First-principles data

partially Cl-substituted Ge(110):H (one H per top Ge atom, 8.8 H nm⁻² exchanged for Cl), 1.36 nm^2 surface supercell by r2SCAN+rVV10 => number of back bonds broken in the simulation cell 0
HF adsorbed at 2.1 nm⁻² on fluorinated bixbyite Y2O3(111) bearing 3.1 bridge-bonded F per nm², 1.94 nm^2 surface supercell by r2SCAN+rVV10 => number of back bonds broken in the simulation cell 0
F/Au(100) with 17.8 F atoms nm⁻² adsorbed on the originally clean surface, 1.34 nm^2 surface supercell by r2SCAN+rVV10 (remark: a rebuilt layer, which a real surface needn't reach) => number of back bonds broken in the simulation cell 36
initially bare MgO(100), after adsorbing 2.8 HBr per nm², 1.41 nm² cell by r2SCAN+rVV10 (remark: a rebuilt layer, which a real surface needn't reach) => number of back bonds broken in the simulation cell 5
initially bare rutile GeO2(110), after adsorbing 8.4 HF per nm², 1.07 nm² cell by r2SCAN+rVV10 (remark: sensitive to the slab's thickness) => number of back bonds broken in the simulation cell 0
α-SiO2(0001) (quartz, bare siloxane termination + 7.0 adsorbed HCl per nm²), 1.44 nm^2 surface supercell by r2SCAN+rVV10 (remark: a rebuilt layer, which a real surface needn't reach) => number of back bonds broken in the simulation cell 20
initially bare diamond(100), with symmetric dimers (2×1), after adsorbing 2.0 Cl per nm², 1.01 nm² cell by r2SCAN+rVV10 (remark: r2SCAN+rVV10's magnetism here may be an artefact) => number of back bonds broken in the simulation cell 0
GaN(10-10) passivated by one OH on each outermost Ga and one H on each outermost N, with 8.1 HCl per nm² adsorbed, 0.99 nm^2 surface supercell by r2SCAN+rVV10 (remark: a rebuilt layer, which a real surface needn't reach) => number of back bonds broken in the simulation cell 9